Calculations on a free-standing (111) film of 3 cation layers cut from rhombohedral (R3) HfO2 (indexed on a 5.1 × 5.1 × 5.1 Å cell, bare, faces named by its polarization as cut) with one-shot HSE06 on r2SCAN+rVV10 orbitals and geometries (remark: not checked against measurements) yield an energy of the parent bulk crystal relative to the bulk monoclinic (P21/c) phase of 211.0 meV per cation.
With rev-vdW-DF2, we obtain for C adatom on Rh(111) already carrying 4.0 CHC species/nm² (periodic surface cell of 1.01 square nanometres) (remark: the surface itself rearranges; the layer rearranges into a lower form than its reference) a closest C(ads)–Rh(surf) contact of 1.87 Å.
With PBEsol, we obtain for an isolated Mo adatom on Ru(0001) under 1.5% biaxial compressive strain (remark: not checked against measurements) an adatom migration barrier for hopping in the most favourable direction of 0.583 eV.
With r2SCAN+rVV10, we obtain for the reaction C2H3O2* + H2 → AcOH + H* at a full inhibitor layer of acetic acid (bound by AcOH → C2H3O2* + ½ H2; 6.7 per nm²) on pristine Cu(111) (1.48 nm² periodic slab model) (remark: this method missed its lab check on layers' densities and losses; other bonds change too) a reaction energy to the adsorbed products, relative to the separated reactants of 0.13 eV, a reaction energy to the fully separated products, referenced to the separated reactants of 0.86 eV and a product desorption energy of 0.73 eV.
With optB88-vdW//r2SCAN+rVV10, we obtain for the reaction O-H* + Ru(EtCp)2 → O-Ru(EtCp)* + EtCpH (Ru(EtCp)2 = bis(ethylcyclopentadienyl)ruthenium) at a full inhibitor layer of aniline (bound by aniline + OH* → C6H6N* + H2O; 3.6 per nm²) on native cobalt oxide, modelled as wurtzite CoO(0001) with 5.7 bridging OH/nm² (1.40 nm² periodic slab model) (remark: not checked against measurements; other bonds change too; this method nearly closes the oxide's gap) a reaction energy to the adsorbed products, relative to the separated reactants of 0.69 eV and a reaction energy to the fully separated products, referenced to the separated reactants of 0.87 eV.
Calculations on a Mn dopant on a Ga site in IGZO (InGaZnO4) in P2/m (ordered cation arrangement, net magnetization 3 μB (q = +1), 4 μB (q = 0)) with DD-r2SCAN yield a ΔQ in the one-dimensional configuration coordinate diagram (+1/0) of 3.02 amu^½ Å and a largest atom displacement on changing charge state, +1/0 of 0.29 Å.
With transition-state theory on optB88-vdW//r2SCAN+rVV10, we obtain for the reaction Mo(PhEt)2 → C16H19Mo* + H* (by C-H scission; Mo(PhEt)2 = bis(ethylbenzene)molybdenum) on bare Mo(110) (1.12 nm² cell, gas at 10 Pa) (remark: r2SCAN+rVV10 missed its lab check on sticking probabilities; a lower path may exist; a structure isn't fully relaxed; crowded by its periodic images) a log10 of the reactive uptake coefficient at 250 °C of 0.0.
Calculations on layered hexagonal (held flat) Al0.75Sc0.25N with Mg on 4.17% of the cation sites and O on 4.17% of the anion sites (stress-free, one quasi-random Al34Sc12Mg2N46O2 cell) with PBEsol (remark: not checked against measurements) yield a total energy difference with respect to the wurtzite phase of 72.9 meV per formula unit.
Calculations on the gas-phase dissociative ionization e⁻ + Mo(CO)(PH3) → Mo(PH3)⁺ + CO + 2 e⁻ with B2GP-PLYP-D3(BJ)//ωB97X-D3(BJ) (remark: not checked against measurements; a ground state's spin is unsure; the neutral has a lower form) yield a thermochemical onset at 0 K of 7.16 eV.
Calculations on one HF molecule in a-SiN:H ([H] = 20 at.%, cell composition Si44N62H26) (most favorable site in one cell, center to nearest glass atom 2.1 Å before insertion, shortest contact after insertion 1.70 Å for H–N) with r2SCAN on r2SCAN+rVV10 geometries (remark: not checked against measurements; the glass is a bond-switching model; for the intact gas, which may also react with the glass) yield a ΔE_sol (free gas → dissolved state, negative if exothermic) of -0.54 eV.
With HSE06 on r2SCAN geometries, we obtain for an O atom (bonded to 1 In, 1 Ga and 1 Zn; 2.87 Å from the defect) at an O vacancy (charge +2; the missing O was bonded to 1 In, 1 Ga and 2 Zn; nearest metals In at 2.4 Å, Zn at 2.5 Å, Zn at 2.8 Å, Ga at 3.0 Å and Ga at 3.3 Å) in amorphous In-Ga-Zn-O (In:Ga:Zn = 1:3:2) (remark: such values missed their lab check; a learned potential made the glass) a C_Q(¹⁷O) of 5.03 MHz.
Calculations on the reaction [C2H3O2]* + HfCp(OMe)3 → OMe* + [C2H3O2]Hf(C5H5)(OMe)2 (HfCp(OMe)3 = (cyclopentadienyl)trimethoxohafnium) at a full inhibitor layer of acetic acid (bound by AcOH + OH* → C2H3O2* + H2O; 3.4 per nm²), less one molecule per cell, on amorphous SiO2 surface with an OH density of 4.1 nm⁻² (in-plane cell area 1.45 nm², pressure of the gas 10 Pa) with transition-state theory on r2SCAN+rVV10 (remark: not checked against measurements; one patch of a glass that a learned potential made; the slab has a lower form; with estimated vibrations) yield a common logarithm of the net per-site reaction rate in s⁻¹ at 150 °C, competition from other reactions ignored of -5.0, a common logarithm of the net per-site reaction rate in s⁻¹ at 250 °C, competition from other reactions ignored of -5.0 and a common logarithm of the net per-site reaction rate in s⁻¹ at 350 °C, competition from other reactions ignored of -5.0.